* hydroxylated (001) surface of monoclinic HfO2 with 7.6 bridging OH groups per nm², Hf atom (in C6H17HfN2O; bonded to 2 N and O, and to 3 O of the surface) of the adsorbed product of the step O-Hf(NEtMe)3* + H2O → O-Hf(NEtMe)2(OH)* + HNEtMe (earlier: Hf(NEtMe)4 binds at O-H and loses NEtMe as HNEtMe), coverage 0.95 × 10¹⁴ cm⁻²: PBEsol ΔSCF on r2SCAN+rVV10 geometries (remark: its lab check passed, but had no case like this; the product may have lower forms; less sure for a transition metal in a compound) hafnium 4f7/2 core-electron binding energy shift (ΔCEBE) from the same level in the substrate -0.55 eV
* otherwise clean Si(001)-2×1, strained by +3.0% in its plane, reaction SiH2Cl* → SiHCl* + H* (decomposition of an adsorbed fragment; the group's H moves to a surface Si atom that is three or more bonds from its site, and its Si atom bonds to a surface Si atom that is two bonds from its site) at the two atoms of one dimer (Si-SiH2Cl and Si-Cl), 2.51 nm² cell: r2SCAN+rVV10 (remark: this method missed its lab check on barriers; a bare dimer is flat rather than buckled in some state; a lower path may exist; on this stretched face a flat dimer may be lower) activation energy 1.37 eV, reverse barrier 2.30 eV
* free-standing (011) slab of polar orthorhombic (Pca21) ZrO2 with 8 cation layers, polar axis ∥ c, biaxial strain ε = +1.5%, uncapped, P+ and P− faces as in the as-cut film: r2SCAN on r2SCAN+rVV10 geometries (remark: not checked against measurements) parent-crystal energy at the film's strain, referenced to the bulk monoclinic P21/c phase at zero strain 60.4 meV per cation
* the aqueous oxidation of the Si-Si bond of SiH-Si under the dimer of a nine-atom cage cut from Si(100) and capped with H (a cluster model of silicon) by HO2⁻, 3 further explicit waters, etchant at 1 mol/L, multistep oxidation: ωB97M-V/SMD//B3LYP-D4 (remark: this method missed its lab check; the vibrations don't confirm a saddle) ΔG‡(TS1) vs. separated reactants (Si–O formation, 25 °C) 29.2 kJ/mol
* low-density a-InGaZnO4 model with ρ = 5.24 g·cm⁻³, O atom (neighbours Ga at 1.85 Å (which has 4 O), Zn at 1.93 Å (4 O), In at 2.17 Å (6 O); 3.27 Å from the defect) at an O vacancy (charge 0; the missing O was bonded to 1 Ga and 2 Zn; nearest metals Ga at 1.6 Å, Zn at 1.7 Å, Zn at 2.1 Å, Zn at 2.9 Å and Ga at 3.0 Å): HSE06 ΔSCF on r2SCAN geometries (remark: not checked against measurements; a learned potential made the glass; includes a lasting rearrangement of the glass) O 1s BE shift vs. mean O BE of the defect-free film -0.07 eV
* gaseous AlClBr2⁺, doublet, cation of: dibromochloroaluminium: ωB97X-D3(BJ) r(Al-Cl) 2.009 Å, distance from central Al to ligand Br 2.265 Å, Br-Al-Br bond angle 82 °, ∠Br–Al–Cl 139 °
* a 4-atom Ru cluster on bare TiN(100), lowest form found, unreacted with the surface: r2SCAN+rVV10 (remark: this method missed its lab check) average adatom–adatom binding energy per atom of the cluster, isolated-adatom reference (positive = attractive) 0.93 eV, reaction energy for cluster(N) → cluster(N−1) + isolated adatom, all adsorbed 1.44 eV, energy per atom relative to the bulk metal 2.10 eV, binding energy per atom relative to free atoms (positive = bound) 4.57 eV, E_2 + E_2 − E_N (adsorbed clusters, N the total number of atoms) 1.60 eV
* amorphous Ta2O5 with 4.7 OH per nm², reaction O-H* + Ru(tmm)(CO)3 → O-Ru(CO)3(tmm·H)* (Ru(tmm)(CO)3 = tricarbonyl(trimethylenemethane)ruthenium) at a full inhibitor layer of acetic acid (bound by AcOH + OH* → C2H3O2* + H2O; 3.9 per nm²), less one molecule per cell,, 1.27 nm² cell, gas at 10 Pa: transition-state theory on rev-vdW-DF2//r2SCAN+rVV10 (remark: not checked against measurements; one patch of a glass that a learned potential made; the product can fall back, so it assumes a further step that takes 1 s; the slab has a lower form; with estimated vibrations) log10 of the site-normalized net reaction rate in s⁻¹ at 150 °C, with competing channels neglected -8.8, log10 of the site-normalized net reaction rate in s⁻¹ at 250 °C, with competing channels neglected -9.9, log10 of the site-normalized net reaction rate in s⁻¹ at 350 °C, with competing channels neglected -10.6